Simulation summary

According to r2SCAN meta-GGA, Ca2LaTaO6 (space group C2/m) has a cohesive energy including spin-orbit coupling of 6.60 eV per atom.
According to r2SCAN+U+rVV10, K2LiMnCl5 (space group Cmc21, No. 36) has a Li–Cl nearest-neighbor distance of 2.24 Å, a Mn–Cl nearest-neighbor distance of 2.43 Å and a K–Cl nearest-neighbor distance of 3.03 Å.
At the r2SCAN meta-GGA level, V2CrRu (space group P4/mmm, No. 123) shows an absorption cross section per particle volume (C_abs/V) for a small sphere immersed in water, 400 to 700 nm of 6.7 μm²/μm³ and an absorption cross section per particle volume (C_abs/V) for a small sphere immersed in water, 700 to 1350 nm of 3.6 μm²/μm³.
At the r2SCAN meta-GGA level, Cu2Zn8Al (space group C2/m, No. 12) (remark: elastically unstable) shows an elastic constant C44 of -1.1 GPa, an elastic constant C55 of 28.8 GPa, an elastic constant C66 of 40.0 GPa, an elastic constant C15 of -0.9 GPa, an elastic constant C25 of 0.0 GPa and an elastic constant C35 of -13.7 GPa.
At the r2SCAN meta-GGA level, Sr2BiScO6 (space group Fm-3m, No. 225) shows a Bi–O nearest-neighbor distance of 2.06 Å, a Sc–O nearest-neighbor distance of 2.06 Å and a Sr–O nearest-neighbor distance of 2.91 Å.
At the r2SCAN meta-GGA level, Ba3GdIrO6 (space group R-3c, No. 167) shows a Ba-site V_zz of 11.4 ×10²¹ V/m², an asymmetry parameter of the electric field gradient at Ba of 0.51, a magnitude of C_Q(Ba) of 64.8 MHz, a Ba NQR frequency ν_NQR (highest line) of 33.8 MHz, a Gd-site V_zz of -36.9 ×10²¹ V/m² and an asymmetry parameter of the electric field gradient at Gd of 0.00.
At the r2SCAN meta-GGA level, Sc3Ni2Zn4 (space group C2/m) shows a Ni-site V_zz of 4.93 ×10²¹ V/m², an asymmetry parameter of the electric field gradient at Ni of 0.33, a magnitude of C_Q(Ni) of 19.3 MHz and a Ni NQR frequency ν_NQR (highest line) of 9.82 MHz.
According to r2SCAN+U+rVV10, KTlFeBr5 (space group C2/c, No. 15) has a separation of the two highest valence bands in the VBM spin channel of 0.00 eV.
At the r2SCAN+rVV10 shifted to the HSE06 gap level, C16H12O5 (space group P-1) shows a long-wavelength limit of the optical refractive index n_∞ of 1.95, a high-frequency dielectric constant of 3.80, a refractive index at 589 nm of 2.11, a long-wavelength refractive-index anisotropy of 0.612, an optical anisotropy Δn (589 nm) of 0.826 and an E_onset (direct absorption, α = 1/μm) of 2.66 eV.
At the r2SCAN meta-GGA level, tetragonal BaTiO3 (space group P4mm, No. 99) shows an electron effective mass of 0.72 mₑ. Experimentally, it has an electron mass of 6.5 m_e (n-type).
At the r2SCAN meta-GGA level, Pd2RhSi (space group Fmmm, No. 69) shows a Pd 4d electron count per atom (filled states) of 9.2, a palladium 4d band centre (filled states only, Fermi level at zero) of -3.39 eV, a Rh 4d electron count per atom (filled states) of 8.4, a rhodium 4d band centre (filled states only, Fermi level at zero) of -2.71 eV, a Si 3p electron count per atom (filled states) of 2.6 and a silicon 3p band centre (filled states only, Fermi level at zero) of -4.69 eV.
At the r2SCAN+rVV10 shifted to the HSE06 gap level, TlNdTe2 (space group R-3m, No. 166) shows an index of refraction at 589 nm for light polarized perpendicular to the c-axis of 3.52 and a n (E ∥ c, λ = 589 nm) of 3.54.